DFT results

When a (010) film of titanium monosilicide (film thickness ~12 Å) is calculated with SCAN, the mean density of states in a window of roughly ±0.2 eV centred on E_F is 0.617 states/eV per atom.
When the HfZrN2(110) surface [No. 123] (film thickness 6.9 Å) is calculated with PBEsol, the mean density of states in a window of roughly ±0.2 eV centred on E_F is 0.360 states/eV per atom.
When the Zr2CN(110) surface [No. 123] (film thickness 13.8 Å) is calculated with PBEsol, the mean density of states in a window of roughly ±0.2 eV centred on E_F is 0.259 states/eV per atom.
We ran LDA on LiZrSiP [No. 129] and found that its mean density of states in a window of roughly ±0.2 eV centred on E_F is 0.180 states/eV per atom, its G_VRH is 91.26 GPa, its Hill Young's modulus E_H is 215.8 GPa, its elastic constant C11 is 251.8 GPa, its elastic constant C12 is 73.21 GPa and its elastic constant C13 is 61.26 GPa.
We ran PBE on a (110) film of WGeSi (about 12 Å thick, with C for the outermost Ge) and found that its mean density of states in a window of roughly ±0.2 eV centred on E_F is 0.488 states/eV per atom.
When a sheet of Sn3Ge3H2 is calculated with r2SCAN, the mean density of states in a window of roughly ±0.2 eV centred on E_F is 0.049 states/eV per atom.
We ran PBEsol on the tungsten carbide(10-10) surface [No. 194] (film thickness 10.1 Å) and found that its mean density of states in a window of roughly ±0.2 eV centred on E_F is 0.350 states/eV per atom.
When a (100) film of RuO2 (about 11 Å thick, with S for the outermost O) is calculated with PBEsol, the mean density of states in a window of roughly ±0.2 eV centred on E_F is 0.542 states/eV per atom.
We ran PBEsol on LuNi2B2C [I4/mmm] and found that its mean density of states in a window of roughly ±0.2 eV centred on E_F is 0.476 states/eV per atom.
We ran r²SCAN+rVV10 on the Co2NiSi6(100) surface [No. 139] (film thickness 5.6 Å) (remark: doubtful: the cells may differ in a second way, such as a distortion that only some of them made, so their differences needn't come from the stated change) and found that its mean density of states in a window of roughly ±0.2 eV centred on E_F is 0.403 states/eV per atom.
When the (001) surface of SnTe2 [Pa-3] (11.2 Å film) is calculated with LDA, the mean density of states in a window of roughly ±0.2 eV centred on E_F is 0.358 states/eV per atom.
We ran PBE on the (110) surface of Fe3Si [Fm-3m] (9.9 Å film) and found that its mean density of states in a window of roughly ±0.2 eV centred on E_F is 0.904 states/eV per atom, its spin polarization near the Fermi level is -30.13 % and its highest spin magnetic moment among all atomic sites is 2.619 Bohr magnetons.
We ran r2SCAN on the thorium digermanide(001) surface [No. 63] (film thickness 7.9 Å) and found that its mean density of states in a window of roughly ±0.2 eV centred on E_F is 0.402 states/eV per atom.
When the (010) surface of WSiC2 [Pmn21] (6.6 Å film) is calculated with PBEsol, the mean density of states in a window of roughly ±0.2 eV centred on E_F is 1.008 states/eV per atom.
When a (100) film of CaPd2As2 (~9 Å thick, indexed on the ordered crystal's axes) is calculated with PBEsol (remark: doubtful), the mean density of states in a window of roughly ±0.2 eV centred on E_F is 0.431 states/eV per atom.
When the Cu4Al3(100) surface [No. 12] (film thickness 4.2 Å) is calculated with r2SCAN, the mean density of states in a window of roughly ±0.2 eV centred on E_F is 0.383 states/eV per atom.